Simulation summary

Task: estimate the rev-vdW-DF2 result for the band of the O-H stretch of OH bonded to Si (one mode per cell) at the reacting site before the step O-SiMe3* + Sn(NMe2)4 → O-Sn(NMe2)3* + SiMe3(NMe2) (earlier: SiMe3(NMe2) binds at O-H and loses NMe2 as HNMe2) on α-cristobalite SiO2(101) with 4.9 single silanols per nm² (1.6 nm² cell).
Answer: mean length of the bonds involved in the stretch 0.974 Å